{"compound": "intermetallic LaCo2Zn5", "system": "thin (010)-oriented layer, film thickness ~7 Å, plane indexed on the ordered lattice, Ag replacing the outermost Zn atoms", "method": "WC", "electron work function [eV]": 3.84}
{"compound": "niobium tungsten sulfide (NbWS4)", "space_group": "Cm, #8", "system": "two-dimensional (2D) nanosheet, 1 ML", "method": "r2SCAN+rVV10", "electron work function [eV]": 6.08}
{"compound": "Pt3CuAl2", "space_group": "P4/mmm", "system": "(110) surface, 6.0 Å film", "method": "r²SCAN", "electron work function [eV]": 4.91}
{"compound": "intermetallic NiCu3", "space_group": "P4/mmm, #123", "system": "(110)-oriented surface, d_slab = 8.8 Å", "method": "HSE06", "electron work function [eV]": 4.55}